DFT results

[r²SCAN] GaN, vacancy–Si defect pair (V_Ga–Si_Ga), charge 0, C1 symmetry, local vibrational mode: the 3rd highest of 7, mainly a stretch of N-Si (remark: the ground state's spin is unsure; may lie within the host's longitudinal optical band): squared amplitude of the normalised mass-weighted eigenvector on one N atom at a distance of 1.80 Å from the defect Si = 0.40, mode kinetic energy fraction on the defect Si = 0.15, fraction of the mode's kinetic energy on a nearby N atom = 0.15